[HSE06 ΔSCF on r²SCAN+rVV10 geometries] hydroxylated monoclinic HfO2(-111), with 2.3 terminal OH, 2.3 bridging OH and 2.3 H2O per nm², O atom (bonded to C, and to Hf of the surface) of intact adsorbed Mo(CO)6, coverage 0.76 per nm² (remark: not checked against measurements): core-level O 1s binding-energy shift (relative to O bonded to C in gaseous hexacarbonylmolybdenum) = -0.50 eV
[r2SCAN meta-GGA] MoS2, primary knock-on sulfur atom, 2H polytype, bonded to 3 Mo, 150-atom cell at 0 K, at r2SCAN+rVV10's lattice, kicked along [-1 0.24 0.76 0.03], 38° from pointing at a bonded neighbour, on a line that passes 0.9 Å from the S atom 3.0 Å ahead, one trajectory after a recoil of 18.8 eV (remark: not checked against measurements): energy stored in the relaxed damage = 6.01 eV
[r²SCAN+rVV10] 2×1-reconstructed Si(001) with rebonded SB steps, otherwise H-terminated, reaction In(CH3)3(g) → In(CH3)2* + CH3* (dissociative adsorption) at two neighbouring rebonded atoms at a step's foot (bare Si and bare Si), 4.73 nm² cell: length of the new In-Si bond in the product = 2.59 Å, length of the new C-Si bond in the product = 1.89 Å
[PBE0-D3(BJ) on r²SCAN+rVV10 geometries] amorphous SiOₓ with x = 1.75 (modelled as Si40O70), one HF molecule, at one cell's lowest site, centred 2.61 Å from the nearest atom of the undisturbed glass, closest contact H to O 1.67 Å (remark: not checked against measurements; the glass is a bond-switching model): solution energy (from the free gas, negative if bound) = -0.54 eV
[r2SCAN meta-GGA] substitutional C on the Si site with added H near the HfO2/Si(001) interface, 3.2 Å into the Si from interface 1, the upper (001) face of Si against HfO2 (remark: one site in one model; not checked against measurements): binding energy (positive if bound) relative to a free H atom (charge 0 before and after) = 2.01 eV
[r²SCAN on r²SCAN+rVV10 geometries] clean bixbyite In2O3(111) surface, N atom (bonded to 2 C and Hf, and to In of the surface; one of 2 alike) of intact adsorbed HfCp(NMe2)3, coverage 0.56 per nm² (remark: at best metastable, as a reacted form is lower): Bader charge of N (ground state) = -1.26 e, Bader charge of N (with the core hole, counting its charge) = -1.20 e, adsorbate's gain of Bader electrons with the core hole (which overstates the charge transfer) = 0.23, range of the initial-state N 1s shifts over the like atoms (highest less lowest) = 0.08 eV
[rev-vdW-DF2] dissociation of adsorbed (CH3)2NNH2 to adsorbed N(CH3)2 and NH2 on the Ru(0001) surface with PF3 preadsorbed at a coverage of 2.9 nm⁻², 1.02 nm² cell (remark: this method missed its lab check on clean surfaces' barriers): activation barrier from the adsorbed reactant = 0.48 eV, energy of the transition state less that on the clean surface, both relative to the gas = -0.20 eV
[PBEsol ΔSCF on r²SCAN+rVV10 geometries] a-Al2O3 functionalized with OH at 7.2 groups/nm², Hf atom (bonded to 4 N, and to O of the surface) of intact adsorbed Hf(NEt2)4, coverage 0.45 per nm² (remark: not checked against measurements; one small patch, and a learned potential made the glass; the surface is metastable, as it has a lower form; at best metastable, as a reacted form is lower; less sure for a transition metal in a compound): core-level Hf 4f7/2 binding-energy shift (relative to Hf bonded to 4 N in gaseous Hf(NEt2)4) = -0.55 eV
[r2SCAN meta-GGA] AlN, Ca-C pair (CaAl–CN), charge 0 (remark: such values missed their lab check, which had only other elements): initial-state Al 2p binding-energy shift from the perfect crystal (mean over 2 atoms 2.3 Å from the defect's centre, the lower in value of 2 sorts there) = -0.08 eV, initial-state Al 2p binding-energy shift from the perfect crystal (one atom 2.3 Å from the defect's centre, the higher in value of 2 sorts there) = 0.04 eV, initial-state Al 2p binding-energy shift from the perfect crystal (mean over 2 atoms 3.4 Å from the defect's centre) = -0.15 eV, initial-state Al 2p binding-energy shift from the perfect crystal (mean over 2 atoms 4.3 Å from the defect's centre) = -0.28 eV
[rev-vdW-DF2] SiH3SiH2SiH2 adsorbed on Ni-terminated δ-Ni2Si(100) (axes b < a < c) precovered with 22.9 Ni per nm², 1.05 nm² cell (remark: this method missed its lab check on clean surfaces): formation energy (against SiH4(g) and H2(g)) = -2.81 eV
[RPBE] diffusion of the Si vacancy along the coincidence interface of tetragonal MoSi2(110) with β-Si3N4(0001), matched at 3:1 surface cells, rotated by 29.9°, Si3N4 strained by 3.1% and 2.8% (remark: the same calculation in r2SCAN missed its lab check; an idealized interface): migration barrier in the easiest direction minus the bulk's, plus the segregation energy = 0.52 eV
[CCSD(T)//ωB97X-D3(BJ)] gas-phase ion-pair formation e⁻ + Mg(NMe2)(OH) → Mg(OH)⁻ + NMe2⁺ (rearranged) + e⁻ (remark: not checked against measurements): thermochemical threshold energy at 0 K = 7.51 eV
[PBEsol ΔSCF on HSE06 geometries] HfO2/SiO2 on Si(110), Hf atom (bonded to 6 O at 1.95 to 2.33 Å; 3.3 Å from the defect's centre; 3.3 Å into the amorphous HfO2 from the SiO2/HfO2 interface nearest the channel's lower face) at an O vacancy (charge 0; 4.8 Å into the amorphous HfO2 from the SiO2/HfO2 interface nearest the channel's upper face) in a stack (remark: atoms' shifts narrowly missed their lab check; one small model of the interface; without the defect, a final state kept from drawing electrons into an empty level; a final state kept from drawing electrons into an empty level; the frozen core made Hf's shifts 21% too large in test molecules): core-level Hf 4f binding-energy shift (relative to the same atom without the defect) = -0.14 eV, initial-state part of the Hf 4f shift (relative to the same atom without the defect) = 0.02 eV, final-state (screening) part of the Hf 4f shift (relative to the same atom without the defect) = -0.16 eV
[RPBE//r²SCAN+rVV10] OH-terminated α-cristobalite SiO2(101), 4.9 single SiOH/nm², reaction O-V(NMe2)3* → O-V(NMe2)(NMeCH2)* + HNMe2 (hydrogen transfer between ligands; following O-H* + V(NMe2)4 → O-V(NMe2)3* + HNMe2; the grafted V is bonded to one O of the surface), 1.63 nm² cell (remark: not checked against measurements; the initial surface has a lower form; the reference surface isn't in its lowest form): reaction energy (to the separated products) = 0.89 eV, reaction energy (to the adsorbed products, before desorption) = 0.80 eV
[LAK on r²SCAN geometries] amorphous In-Ga-Zn-O (In:Ga:Zn = 3:1:1), O atom (bonded to 2 In and 2 Ga; 2.82 Å from the defect) at interstitial H (charge +1; as a hydroxyl; nearest metals Zn at 2.2 Å, In at 2.4 Å, In at 2.6 Å, Ga at 2.6 Å and In at 2.9 Å) (remark: such values missed their lab check; a learned potential made the glass): quadrupole coupling C_Q of ¹⁷O = -1.70 MHz
[r²SCAN+rVV10] Ir(111) (clean surface), Cl atom (in Cl3W; bonded to W) of the adsorbed product of the step WCl4* → WCl3* + Cl* (earlier: WCl5 dissociates at its bond to Cl), coverage 0.98 per nm² (remark: the product may have lower forms): bond length Cl-W = 2.35 Å, height above the adsorbate-free surface's top heavy atom = 4.4 Å